DFT results

MnSn2 [I4/mcm], Ir_Sn, 1 of 16 replaced; MACE-MPA-0 (machine-learned potential); substitution energy 0.69 eV
Cu3PSe4 [Pmn21], Mn substituting for Cu (site 2 of 2), 1 in 12; PBEsol; substitution energy 0.51 eV
MgHf2Zr [P4mm], In_Mg, 1 of 9 replaced; PBEsol; substitution energy -0.91 eV
SrCo2Al9 [P6/mmm], Ni_Co, 1 of 4 replaced; HSE06; substitution energy -0.32 eV
L12 Ni3Sn [Pm-3m], Rh substituting for Sn, 1 in 8; SCAN+rVV10; substitution energy 1.69 eV
paratellurite (TeO2), H_O, 1 of 16 replaced; MACE-MPA-0 (machine-learned potential); substitution energy 2.58 eV
cubic TiS2 [Fd-3m], Si substituting for Ti, 1 in 16; MACE-MPA-0+D3(BJ) (machine-learned potential); substitution energy 2.53 eV
Fe7Al [I4/mmm], Si_Al, 1 of 4 replaced; N12 (remark: doubtful: it includes the strain energy of another functional's geometry); substitution energy -0.82 eV
Sr2MnPt3Si4 [C222], Cu_Pt (4-fold site), 1 of 9 replaced; r2SCAN; substitution energy 1.65 eV
Sr2Zn2Sb2O [P63/mmc], Al substituting for Zn, 1 in 12; PET-OMat-S (machine-learned potential); substitution energy -0.41 eV
Ga4Al3Sb7 [R3], Zn_Ga (site 2 of 2), 1 of 8 replaced; r2SCAN+SOC (remark: doubtful: it includes the strain energy of another functional's geometry); substitution energy 0.53 eV
Ca4N2ClI [R-3m], O_N, 1 of 8 replaced; r2SCAN; substitution energy -2.29 eV